{"compound": "triclinic strontium lithium aluminum nitride (LiSrAl3N4)", "space_group": "P-1", "system": "p-type transport", "method": "HSE06 with spin–orbit coupling", "absolute Seebeck coefficient S(T = 300 K) at doping level N = 1e+18 cm⁻³ [uV/K]": 569, "absolute Seebeck coefficient S(T = 300 K) at doping level N = 1e+19 cm⁻³ [uV/K]": 372, "absolute Seebeck coefficient S(T = 300 K) at doping level N = 1e+20 cm⁻³ [uV/K]": 184, "absolute Seebeck coefficient S(T = 300 K) at doping level N = 1e+21 cm⁻³ [uV/K]": 40}
{"compound": "cubic rubidium hexachloroplatinate(IV) (Rb2PtCl6)", "space_group": "Fm-3m", "system": "mobile electrons", "method": "r2SCAN with spin–orbit coupling", "absolute Seebeck coefficient S(T = 300 K) at doping level N = 1e+18 cm⁻³ [uV/K]": -547, "absolute Seebeck coefficient S(T = 300 K) at doping level N = 1e+19 cm⁻³ [uV/K]": -350, "absolute Seebeck coefficient S(T = 300 K) at doping level N = 1e+20 cm⁻³ [uV/K]": -166, "absolute Seebeck coefficient S(T = 300 K) at doping level N = 1e+21 cm⁻³ [uV/K]": -46}